Calculated properties

With PBEsol, we obtain for monoclinic TaNbO₅ in No. 10 (+1.5% biaxial strain in the (001) plane, other dimensions held) (remark: doubtful) a hole effective mass (harmonic mean over directions) of 2.121 m0.
Calculations on monoclinic CdMnS₂ in No. 8 (-1.2% uniaxial strain along [100]) with PBE (remark: doubtful) yield a hole effective mass (harmonic mean over directions) of 0.668 m0.
With PBE, we obtain for trigonal ScGaAlN₃ in No. 156 a hole effective mass (harmonic mean over directions) of 0.759 m0.
Calculations on MgScTe2I in I-4m2 with LDA yield a hole effective mass (harmonic mean over directions) of 0.900 m0.
Calculations on monoclinic SiWO₅ in No. 6 (+1% biaxial strain in the (001) plane) with rev-vdW-DF2 (remark: doubtful) yield a hole effective mass (harmonic mean over directions) of 3.653 m0.
Calculations on wurtzite tin monocarbide in No. 186 (+1.5% biaxial strain in the (0001) plane, other dimensions held) with PW91 yield a hole effective mass (harmonic mean over directions) of 0.164 m0.
Calculations on vacancy-ordered double perovskite rubidium hexachlorostannate(IV) in No. 225 (-1.5% uniaxial strain along [110]) with PBEsol (remark: doubtful) yield a hole effective mass (harmonic mean over directions) of 1.412 m0.
With PBE, we obtain for tetragonal ordered PbTi₀.₅Hf₀.₅O₃ in No. 123 (at 4 GPa) a hole effective mass (harmonic mean over directions) of 0.409 m0.
Calculations on tetragonal ordered Hf₀.₅Zr₀.₅O₂ in No. 115 (+2% uniaxial strain along [100], other dimensions held) with PBE (remark: doubtful) yield a hole effective mass (harmonic mean over directions) of 1.614 m0.
Calculations on monoclinic KCuH₂O₂ in No. 5 (at 2.5 GPa) with PBEsol (remark: doubtful) yield a hole effective mass (harmonic mean over directions) of 4.578 m0.
With PBE+D3(BJ), we obtain for WMoS2Se2 in Pm (-3% biaxial strain in the (001) plane) a hole effective mass (harmonic mean over directions) of 0.963 m0, an E_strain of 28.73 meV atom⁻¹ and a direction-averaged in-plane stress σip (positive for tension) of -8.593 GPa.
Calculations on HfTi3O8 in Immm (+2.25% biaxial strain in the (001) plane) with GLLB-SC yield a hole effective mass (harmonic mean over directions) of 2.427 m0.
Calculations on hexagonal MoSSe in No. 187 with PBE yield a hole effective mass (harmonic mean over directions) of 0.785 m0.
With r2SCAN, we obtain for trigonal InGa₅P₃As₃ in No. 156 a hole effective mass (harmonic mean over directions) of 0.180 m0.
Calculations on rhombohedral SrSc₂SnO₆ in No. 155 with PBEsol (remark: doubtful) yield a hole effective mass (harmonic mean over directions) of 1.540 m0.
With PBEsol, we obtain for orthorhombic Sr₂OBr₂ in No. 65 (remark: doubtful) a hole effective mass (harmonic mean over directions) of 1.338 m0.
With RPBE, we obtain for a sheet of NaSbSeTe (-2.4% uniaxial strain along a shortest lattice vector) a hole effective mass (harmonic mean over directions) of 0.280 m0, an E_strain of 3.029 meV atom⁻¹ and a uniaxial stress (tension positive) of -1.549 N/m.
Calculations on monoclinic Y₂HfSiO₇ in No. 8 (+1% uniaxial strain along [001], other dimensions held) with PBE (remark: doubtful) yield a hole effective mass (harmonic mean over directions) of 1.681 m0.
Calculations on cubic SrTiO3 in Pm-3m (-1% uniaxial strain along [001]) with LDA (remark: doubtful) yield a hole effective mass (harmonic mean over directions) of 1.150 m0.
Calculations on orthorhombic CaPbTi₂O₆ in No. 25 with LAK (remark: doubtful) yield a hole effective mass (harmonic mean over directions) of 1.415 m0.
Calculations on ScN in P63/mmc (+3.38% shear strain between [0001] and [1-100]) with vdW-DF-cx yield a hole effective mass (harmonic mean over directions) of 0.332 m0, an E_strain of 6.238 meV atom⁻¹ and a shear stress τ of 4.465 GPa.
With PBEsol, we obtain for a sheet of Sn₃Se₄S₂ (+2% uniaxial strain in its plane, at right angles to a shortest lattice vector, other dimensions held) a hole effective mass (harmonic mean over directions) of 0.415 m0, an E_strain of 2.962 meV atom⁻¹ and a uniaxial stress (tension positive) of 1.254 N/m.
With LDA, we obtain for orthorhombic Y₃In₅N₈ in No. 35 (-1.2% biaxial strain in the (001) plane) (remark: doubtful) a hole effective mass (harmonic mean over directions) of 0.509 m0.
Calculations on monoclinic ordered Ge₁.₅Si₁.₅N₄ in No. 6 (-0.75% biaxial strain in the (001) plane) with r2SCAN (remark: doubtful) yield a hole effective mass (harmonic mean over directions) of 1.466 m0.
With r2SCAN, we obtain for beta-quartz silicon(IV) oxide (+1% uniaxial strain along [0001]) (remark: doubtful) a hole effective mass (harmonic mean over directions) of 2.879 m0.
Calculations on tetragonal Ba₂AlTaO₆ (barium aluminum tantalate) in No. 123 (-2% biaxial strain in the (001) plane) with RPBE (remark: doubtful) yield a hole effective mass (harmonic mean over directions) of 1.355 m0.
With PBE+D3(BJ), we obtain for monoclinic Br₂Cl₃F₃ in No. 8 (remark: doubtful) a hole effective mass (harmonic mean over directions) of 3.662 m0.
Calculations on rhombohedral ordered Cd₀.₈Zn₀.₂S₀.₆Se₀.₄ in No. 160 (+2.4% biaxial strain in the (0001) plane) with PBEsol yield a hole effective mass (harmonic mean over directions) of 0.238 m0, an E_strain of 7.632 meV atom⁻¹ and a direction-averaged in-plane stress σip (positive for tension) of 2.175 GPa.
Calculations on trigonal ordered MoS₁.₅Se₀.₅ in No. 164 with PBE+D3(BJ) yield a hole effective mass (harmonic mean over directions) of 0.847 m0.
With PBEsol, we obtain for ScInSi2O7 in C2 a hole effective mass (harmonic mean over directions) of 2.394 m0.
With WC, we obtain for tetragonal ordered Ba₀.₅Ca₀.₅TiO₃ in No. 123 (on the lattice of BaSrTi2O6) (remark: doubtful) a hole effective mass (harmonic mean over directions) of 1.173 m0.
Calculations on orthorhombic ScB₂N₃ in No. 38 (on the lattice of AlB2N3) with rev-vdW-DF2 (remark: doubtful) yield a hole effective mass (harmonic mean over directions) of 1.393 m0.